| Compound | Space group | System | Theory | Remark | Work function [eV] |
|---|---|---|---|---|---|
| CaCo₂SiP (100) | I4mm, No. 107 | film thickness 5.7 Å | r2SCAN+rVV10 | - | 3.9 |
| D0a NbNi₃ (001) | - | film thickness 13.5 Å | LDA | - | 4.5 |
| VMo₄ (010) | C2/m, No. 12 | film thickness 8.7 Å | r2SCAN | - | 4.6 |
| InAl₂C (101̄0) | P6₃/mmc, No. 194 | film thickness 13.5 Å | LDA | - | 3.7 |
| Zr₃RhN (110) | Cmcm, No. 63 | film thickness 6.2 Å | r2SCAN | - | 3.0 |
| MgNiSi | Pnma | (010) surface, 11.9 Å film | r2SCAN | - | 4.5 |
| AuAgCu₂ (110) | Pmmm, No. 47 | film thickness 6.6 Å | r2SCAN+SOC | - | 4.8 |
| TaNbWMo | - | (110)-cut slab, ~9 Å thick, outermost Mo replaced by Cu | r2SCAN | - | 4.5 |
| Mg₄AgGa₅ (110) | P4/mmm, No. 123 | film thickness 4.2 Å | HSE06 | doubtful | 3.7 |
| CaZnSn | - | (001)-cut slab, around 8 Å in thickness, indices relative to the ordered structure's axes, outermost Ca exchanged for La | HSE06 | doubtful: this k-mesh is coarse for a metal | 2.4 |
| Ti₂W₂C₃ (010) | C2/m, No. 12 | film thickness 7.6 Å | r2SCAN | - | 3.6 |
| TaNb₆Co₆ (101̄1) | R3̄m, No. 166 | film thickness 4.2 Å | r2SCAN | doubtful | 4.0 |